1. orthorhombic ordered Hf0.5Ti0.5PtW (Imm2, no. 44): PET-OMat-S (machine-learned potential) bulk modulus 207 GPa
2. tetragonal Rb2ZnSiTe4 (I-42m, no. 121): DFT-PBEsol bulk modulus 20 GPa
3. orthorhombic Sc3InO (Pmmm, no. 47): MACE-MPA-0 (machine-learned potential) bulk modulus 84 GPa
4. cubic NiAgTe (F-43m, no. 216): DFT-PBEsol bulk modulus 106 GPa
5. Zn3InAlSeS5 (R3): DFT-PBEsol bulk modulus 49 GPa
6. trigonal FrRbAg2Te2 (P-3m1, no. 164): DFT-PBEsol bulk modulus 27 GPa
7. PbGe5Si2 (Pmm2): DFT-HSE06 bulk modulus 69 GPa
8. AlGa3SnSb2Te (Cm): PET-OMAD-S (machine-learned potential) bulk modulus 45 GPa